We ran DFT (r2SCAN) on BeZr<sub>2</sub>SiS [P-6m2] and found that its net spin moment is 0.00 Bohr magnetons per atom.
We ran r²SCAN+rVV10 on Lu<sub>2</sub>Ba<sub>2</sub>S<sub>5</sub> [Cmcm] and found that its net spin moment is 0.00 Bohr magnetons per atom.
We ran DFT (r2SCAN) on TiP<sub>2</sub>Se<sub>3</sub>S<sub>3</sub> [P1] and found that its net spin moment is 0.00 Bohr magnetons per atom.
When Cu<sub>2</sub>BH<sub>3</sub>S<sub>4</sub> [P1] is calculated with HSEsol, the net spin moment is 0.00 Bohr magnetons per atom.
We ran DFT (r2SCAN) on PtTh2Cl2 [P-3m1] and found that its net spin moment is 0.00 Bohr magnetons per atom.
When MoLuBO<sub>6</sub> [P2<sub>1</sub>] is calculated with r²SCAN+rVV10, the net spin moment is 0.00 Bohr magnetons per atom.
When Zn<sub>5</sub>Au<sub>4</sub>Ir [Amm2] is calculated with DFT (r2SCAN), the net spin moment is 0.00 Bohr magnetons per atom.
When IrFeMnO<sub>4</sub> [Imma] is calculated with DFT (r2SCAN), the net spin moment is 0.00 Bohr magnetons per atom.
We ran r²SCAN+rVV10 on RhBiSe<sub>2</sub>S [Pnma] and found that its net spin moment is 0.00 Bohr magnetons per atom.
When OsSi<sub>4</sub>As<sub>3</sub>P [P1] is calculated with DFT (r2SCAN), the net spin moment is 0.00 Bohr magnetons per atom.
When ordered In<sub>0.75</sub>Ga<sub>0.25</sub>P [P-43m] is calculated with hybrid DFT (HSE06), the net spin moment is 0.00 Bohr magnetons per atom.
When Si<sub>2</sub>ON<sub>2</sub> (disilicon dinitride oxide) [Cmc2<sub>1</sub>] is calculated with r²SCAN+rVV10, the net spin moment is 0.00 Bohr magnetons per atom.
We ran hybrid DFT (HSE06) on ferroelectric rubidium dihydrogen phosphate and found that its net spin moment is 0.00 Bohr magnetons per atom.
We ran DFT-PBE on BaMg2Bi2 [P-3m1] and found that its net spin moment is 0.00 Bohr magnetons per atom.
When Na2PdI4 [P4/mmm] is calculated with r²SCAN+rVV10, the net spin moment is 0.00 Bohr magnetons per atom.
When rock-salt ytterbium monoxide is calculated with DFT-PBE, the net spin moment is 0.00 Bohr magnetons per atom.